DFT results

YNbPtZn (Pm), +0.5% biaxial strain in the (001) plane by GGA-PBE => average DOS within approximately ±0.2 eV of the Fermi level 0.885 states/eV per atom, ⟨vF⟩ 2.554 10⁵ m/s, total energy per atom referenced to zero strain 0.333 meV atom⁻¹, average of the two in-plane principal stresses (tension taken as positive) 0.643 GPa
ordered In0.5Al0.5 (R-3m), at 2 gigapascals by GGA-PBE => average DOS within approximately ±0.2 eV of the Fermi level 0.431 states/eV per atom, ⟨vF⟩ 13.72 10⁵ m/s